* the gas-phase reaction Ag(hfac)(PF3) → Ag(hfac) + PF3, hfac: hexafluoroacetylacetonato: CCSD(T)//PBE0-D3(BJ) (remark: not checked against measurements) DH_298 (bond dissociation enthalpy) 101.9 kJ/mol
* gas-phase reaction SnH2(thf) → SnH2 + THF, thf: tetrahydrofuran: PBE0-D3(BJ) (remark: not checked against measurements) DH_298 (bond dissociation enthalpy) 68.4 kJ/mol, ΔrS(298 K, 1 bar) 131 J/(mol K)
* the gas-phase reaction Sr(EtCp)2 → Sr(EtCp) + EtCp: PBE0-D3(BJ) (remark: not checked against measurements) DH_298 (bond dissociation enthalpy) 356.4 kJ/mol, ΔrS(298 K, 1 bar) 189 J/(mol K)
* gas-phase reaction TaF5(py) → TaF5 + pyridine, py: pyridine: r²SCAN-D4//PBE0-D3(BJ) (remark: not checked against measurements) DH_298 (bond dissociation enthalpy) 134.5 kJ/mol
* gas-phase reaction TiF(NMe2)3 → TiF(NMe2)2 + NMe2: PBE0-D3(BJ) (remark: not checked against measurements) DH_298 (bond dissociation enthalpy) 309.8 kJ/mol, ΔrS(298 K, 1 bar) 200 J/(mol K)
* gas-phase reaction YCl3(OH2) → YCl3 + H2O: PBE0-D3(BJ) (remark: not checked against measurements) DH_298 (bond dissociation enthalpy) 112.1 kJ/mol, ΔrS(298 K, 1 bar) 120 J/(mol K)
* gas-phase reaction MgCp(SiMe3) → MgCp + SiMe3: r²SCAN-D4//PBE0-D3(BJ) (remark: not checked against measurements) DH_298 (bond dissociation enthalpy) 215.9 kJ/mol
* gas-phase reaction Os(PF3)3 → Os(PF3)2 + PF3: r²SCAN-D4//PBE0-D3(BJ) (remark: this method missed its lab check; a ground state's spin is unsure) DH_298 (bond dissociation enthalpy) 213.6 kJ/mol
* the gas-phase reaction TiCl3(iPr-amd) → TiCl3 + iPr-amd, iPr-amd: N,N'-diisopropylacetamidinato: CCSD(T)//PBE0-D3(BJ) (remark: not checked against measurements) DH_298 (bond dissociation enthalpy) 366.6 kJ/mol
* gas-phase reaction SeCl(NH2) → SeCl + NH2: ωB97M-V//PBE0-D3(BJ) (remark: not checked against measurements) DH_298 (bond dissociation enthalpy) 257.4 kJ/mol, ΔG (298 K, 1 bar) 214 kJ/mol, ΔG (500 K, 1 bar) 185 kJ/mol, ΔG (700 K, 1 bar) 156 kJ/mol
* gas-phase reaction GeMe3(NHMe) → GeMe3 + NHMe: r²SCAN-D4//PBE0-D3(BJ) (remark: not checked against measurements) DH_298 (bond dissociation enthalpy) 313.3 kJ/mol
* gas-phase reaction InMe2(OCH2CF3) → InMe2 + OCH2CF3: PBE0-D3(BJ) (remark: not checked against measurements) DH_298 (bond dissociation enthalpy) 341.1 kJ/mol, ΔrS(298 K, 1 bar) 186 J/(mol K)
* gas-phase reaction LaCl3(AsH3) → LaCl3 + AsH3: ωB97M-V//PBE0-D3(BJ) (remark: not checked against measurements) DH_298 (bond dissociation enthalpy) 53.7 kJ/mol, ΔG (298 K, 1 bar) 13 kJ/mol, ΔG (500 K, 1 bar) -16 kJ/mol, ΔG (700 K, 1 bar) -46 kJ/mol
* gas-phase reaction Pt(guan)2 → Pt(guan) + guan, guan: N,N'-diisopropyl-2-dimethylamidoguanidinato: r²SCAN-D4//PBE0-D3(BJ) (remark: not checked against measurements) DH_298 (bond dissociation enthalpy) 439.0 kJ/mol
* gas-phase reaction InMe2(NCO) → InMe2 + NCO: ωB97M-V//PBE0-D3(BJ) (remark: not checked against measurements) DH_298 (bond dissociation enthalpy) 405.5 kJ/mol, ΔG (298 K, 1 bar) 358 kJ/mol, ΔG (500 K, 1 bar) 324 kJ/mol, ΔG (700 K, 1 bar) 289 kJ/mol
* gas-phase reaction AlH2(NH2) → AlH2 + NH2: CCSD(T)//PBE0-D3(BJ) (remark: not checked against measurements) DH_298 (bond dissociation enthalpy) 456.7 kJ/mol
* the gas-phase reaction AlH2(NEt2) → AlH2 + NEt2: PBE0-D3(BJ) (remark: not checked against measurements) DH_298 (bond dissociation enthalpy) 371.0 kJ/mol, ΔrS(298 K, 1 bar) 175 J/(mol K)
* gas-phase reaction CH2Br2 → CHBr2 + H: ωB97M-V//PBE0-D3(BJ) DH_298 (bond dissociation enthalpy) 407.4 kJ/mol, ΔG (298 K, 1 bar) 370 kJ/mol, ΔG (500 K, 1 bar) 343 kJ/mol, ΔG (700 K, 1 bar) 316 kJ/mol
* gas-phase reaction Ti(SiH3)(NMe2)3 → Ti(SiH3)(NMe2)2 + NMe2: CCSD(T)//PBE0-D3(BJ) (remark: not checked against measurements) DH_298 (bond dissociation enthalpy) 379.0 kJ/mol
* gas-phase reaction Ta(tBu)F4 → TaF4 + tBu: ωB97M(2)//PBE0-D3(BJ) DH_298 (bond dissociation enthalpy) 261.5 kJ/mol
* gas-phase reaction SnMe3(hmds) → SnMe3 + hmds, hmds: bis(trimethylsilyl)amido: ωB97M(2)//PBE0-D3(BJ) (remark: not checked against measurements) DH_298 (bond dissociation enthalpy) 358.4 kJ/mol
* the gas-phase reaction GaH2Ph → GaH2 + Ph: CCSD(T)//PBE0-D3(BJ) (remark: not checked against measurements) DH_298 (bond dissociation enthalpy) 370.4 kJ/mol
* gas-phase reaction TiCl3(OCH2CF3) → TiCl3 + OCH2CF3: ωB97M-V//PBE0-D3(BJ) (remark: not checked against measurements; unsure, as CCSD(T) disagrees) DH_298 (bond dissociation enthalpy) 363.5 kJ/mol, ΔG (298 K, 1 bar) 312 kJ/mol, ΔG (500 K, 1 bar) 275 kJ/mol, ΔG (700 K, 1 bar) 238 kJ/mol
* gas-phase reaction Ag(OMe) → Ag + OMe: r²SCAN-D4//PBE0-D3(BJ) (remark: not checked against measurements) DH_298 (bond dissociation enthalpy) 161.9 kJ/mol
* gas-phase reaction IrCp(CO)(thf) → IrCp(thf) + CO, thf: tetrahydrofuran: PBE0-D3(BJ) (remark: not checked against measurements) DH_298 (bond dissociation enthalpy) 289.8 kJ/mol, ΔrS(298 K, 1 bar) 174 J/(mol K)
* gas-phase reaction Si(NHtBu)(NMe2)3 → Si(NMe2)3 + NHtBu: ωB97M(2)//PBE0-D3(BJ) (remark: not checked against measurements) DH_298 (bond dissociation enthalpy) 443.9 kJ/mol
* gas-phase reaction TiCl3I → TiCl2I + Cl: r²SCAN-D4//PBE0-D3(BJ) DH_298 (bond dissociation enthalpy) 404.9 kJ/mol
* gas-phase reaction ZrCl3(NMe2) → ZrCl2(NMe2) + Cl: ωB97M-V//PBE0-D3(BJ) (remark: not checked against measurements) DH_298 (bond dissociation enthalpy) 487.5 kJ/mol, ΔG (298 K, 1 bar) 448 kJ/mol, ΔG (500 K, 1 bar) 421 kJ/mol, ΔG (700 K, 1 bar) 394 kJ/mol
* the gas-phase reaction ZnMe(OMe) → Zn(OMe) + Me: ωB97M-V//PBE0-D3(BJ) (remark: this method missed its lab check) DH_298 (bond dissociation enthalpy) 318.1 kJ/mol, ΔG (298 K, 1 bar) 275 kJ/mol, ΔG (500 K, 1 bar) 244 kJ/mol, ΔG (700 K, 1 bar) 213 kJ/mol
* gas-phase reaction SnF4(OH2) → SnF4 + H2O: PBE0-D3(BJ) (remark: not checked against measurements) DH_298 (bond dissociation enthalpy) 66.9 kJ/mol, ΔrS(298 K, 1 bar) 124 J/(mol K)
* gas-phase reaction Rh(Me-amd)(CO)2 → Rh(CO)2 + Me-amd, Me-amd: N,N'-dimethylacetamidinato: ωB97M(2)//PBE0-D3(BJ) (remark: not checked against measurements; far from the other functionals) DH_298 (bond dissociation enthalpy) 405.3 kJ/mol
* gas-phase reaction ZnCl2(SMe2) → ZnCl2 + Me2S: r²SCAN-D4//PBE0-D3(BJ) (remark: not checked against measurements) DH_298 (bond dissociation enthalpy) 78.4 kJ/mol